Calculated properties

[PBEsol] RbNaCdSnS4 (I-4): hole mass (harmonic mean over directions) = 0.874 m_e, shear modulus (Hill average) = 11.77 GPa, Young's modulus (Hill average) = 30.87 GPa, elastic constant C11 = 62.89 GPa, elastic constant C12 = 28.35 GPa